Computed values

Within BLYP+D3(BJ), N substituting for O in cubic CdO2 (Pa-3) (1 in 16) (remark: doubtful: it includes the strain energy of another functional's geometry) is found to have an energy of substitution of 2.39 eV.
In incorporated on the Ti sublattice in ordered Zr0.5Ti0.5Te2 (P2/m, no. 10) (1 in 4) was studied in LDA, where its energy of substitution equals 2.34 eV.
Within HSE06, Pd substituting for Au (12-fold site) in Au4AgCu2 (Pbam) (1 in 16) is found to have an energy of substitution of -0.33 eV.
Within PBEsol, Ir substituting for Cu in B2 PdCu (Pm-3m) (1 in 16) is found to have an energy of substitution of 1.27 eV.
Al incorporated on the Pt sublattice in PtTa (Pmma, no. 51) (1 in 16) was studied in r2SCAN, where its energy of substitution equals 0.77 eV.
Al incorporated on the Cd sublattice (site 1 of 3) in Cd3HgS6Zn2 (P3m1, no. 156) (1 in 12) was studied in PET-OMAD-S (machine-learned potential), where its energy of substitution equals -0.91 eV.
Within HSE06, W substituting for Mo in V3Mo (Fm-3m) (1 in 8) is found to have an energy of substitution of 0.09 eV.
In substituting for Au (site 1 of 2) in Au3Ag (I4/mmm) (1 in 24) was studied in HSE06, where its energy of substitution equals -0.55 eV.